CuIr2O5 [P63/mmc]
functional: DFT (r2SCAN)
remark: the magnetic order is undecided
max. atomic moment: 0.52 μ_B
μ_0M_s: 0.31 T
Fermi-level spin polarization magnitude: 41 %
ferromagnetic stabilization energy relative to the lowest competing magnetic order: 0.0 meV per magnetic atom

AsCdNa [P6_3mc]
functional: DFT (r2SCAN)
shear modulus: 26 GPa
tensile modulus: 67 GPa

Al2FeMnRu2 [P4/mmm]
functional: DFT (r2SCAN)
calculated energy band gap: 0.0 eV

Mn3Pd4Sn [Im-3m]
functional: DFT (r2SCAN)
max. atomic moment: 4.24 μ_B
μ_0M_s: 0.00 T
Fermi-level spin polarization magnitude: 0.00 %
ferromagnetic stabilization energy relative to the lowest competing magnetic order: -61 meV per magnetic atom

AsCoFMn [P4/nmm]
functional: r2SCAN+rVV10
formation energy from the elements: -1.2 eV/atom

Co2ThY [I4_1md]
functional: DFT (r2SCAN)
formation energy from the elements: -0.1 eV/atom

TiHg2 [P6/mmm], (0001) surface
functional: r2SCAN+D4
work function Φ: 4.2 eV

O18Sc6Sr7Ti [R-3]
functional: DFT (r2SCAN)
shear modulus: 52 GPa
tensile modulus: 137 GPa

Fe5AlMo2O12 [R3]
functional: r2SCAN+U
max. atomic moment: 3.92 μ_B
μ_0M_s: 0.00 T
ferromagnetic stabilization energy relative to the lowest competing magnetic order: -236.1 meV per magnetic atom

CuO3Si [Amm2]
functional: r2SCAN+U+rVV10
max. atomic moment: 0.74 μ_B
μ_0M_s: 0.00 T
ferromagnetic stabilization energy relative to the lowest competing magnetic order: -7 meV per magnetic atom

N2PaRb [R-3m]
functional: the relaxation of a second structure type (r2SCAN)
calculated shift in the Kohn–Sham gap upon conversion to the chalcopyrite polymorph: -1.55 eV
ΔV/V_0 (original phase → chalcopyrite): 22.9 %

CoRuSiV (312) [P4/nmm]
functional: DFT (r2SCAN)
work function Φ: 4.4 eV